{"compound": "BaCaNi4Ge2", "space_group": "P-6m2, hexagonal", "method": "r²SCAN", "bulk modulus [GPa]": 79}
{"compound": "HfCrZn4", "space_group": "F-43m", "method": "r²SCAN", "bulk modulus [GPa]": 114}
{"compound": "TaNb5Sn2", "space_group": "P-4m2, tetragonal", "method": "r²SCAN", "bulk modulus [GPa]": 175}
{"compound": "Y2BiFeO7", "space_group": "Imma", "method": "r2SCAN+U", "bulk modulus [GPa]": 172}